Computed values

C in No. 227, fluorine at a substitutional site, charge -1, 2 unpaired electrons by PBEsol (remark: from a small supercell, whose images affect the defect strongly) → smallest eigenvalue of the on-site force-constant matrix of F 9.6 eV/Å², on-site force constant of F along the intermediate principal axis 9.6 eV/Å², F self-force constant along the stiffest principal axis 41.6 eV/Å²
3C-SiC, carbon-site fluorine, charge +1, F relaxed off the site by r2SCAN (remark: its structure depends on the supercell's size) → smallest eigenvalue of the on-site force-constant matrix of F 4.5 eV/Å², on-site force constant of F along the intermediate principal axis 7.5 eV/Å², F self-force constant along the stiffest principal axis 10.9 eV/Å²